DFT results

* Ca3SiO4Br2 in P-1: GAM (remark: doubtful: it includes the strain energy of another functional's geometry) formation energy -2.52 eV/atom
* CuBSSe in Cc: PBEsol+D3(BJ) mean electron effective mass 0.41 m_e
* BaCaMg in I4mm, Ag replacing Mg, 1 in 9: DFT (r2SCAN) lattice constant a 4.149 Å, lattice constant c 14.50 Å, mean distance from the doped site to its 12 nearest neighbours 3.733 Å, change in volume per atom -1.470 %
* CaTi2O4 in Cmcm: BEEF-vdW density of states within about 0.4 eV of the Fermi level 0.486 states/eV per atom
* NbWMn4 in P-3m1: PET-OMat-S (machine-learned potential) bulk modulus 226 GPa
* YAsTe in P4/nmm, neutral Y vacancy, 48-atom cell, from the pure elements: PET-OMat-S (machine-learned potential) (remark: doubtful: the cells may differ in a second way, such as a distortion that only some of them made, so their differences needn't come from the stated change) formation energy 5.00 eV
* Pt3Pd3GeSi2 in P3, neutral Ge-on-Pt antisite defect, 27-atom cell, from the pure elements: DFT (r2SCAN) formation energy 2.95 eV
* Y2Ni6AlTl3 in C2/m: DFT (r2SCAN) formation energy -0.16 eV/atom
* (10-10)-oriented HfMoAs surface in P-62m, 12.2 Å film: hybrid DFT (HSE06) density of states within about 0.2 eV of the Fermi level 0.372 states/eV per atom
* TiNb4C4 in I4/m: MACE-MPA-0 (machine-learned potential) (remark: without LO-TO splitting) highest zone-center phonon frequency 708 cm-1
* La5PtZn4 in P4/mmm: DFT-PBEsol lowest optical phonon at the zone centre (negative if imaginary) 28.10 cm⁻¹
* Ag3Al5 in P3m1, Zn substituting for Al (site 6 of 10), 3.33% Zn: DFT (r2SCAN) (remark: doubtful: differences from other cells or methods may come from unequal k-meshes, smearings or other settings) density of states within about 0.4 eV of the Fermi level 0.336 states/eV per atom
* Cs2Ag2TiS4 in P42/mcm, Sb substituting for Ti, 1 in 4: DFT (r2SCAN) substitution energy 5.47 eV
* Cu2CrS4 in I-42m: r2SCAN+rVV10 mean electron effective mass 1.59 m_e
* MnCo2Zn in Fm-3m: HSE03 net magnetic moment 1.69 μB/atom
* (11-20)-oriented PtAg3 surface in R-3m, 5.6 Å film: DFT (r2SCAN) density of states within about 0.2 eV of the Fermi level 0.394 states/eV per atom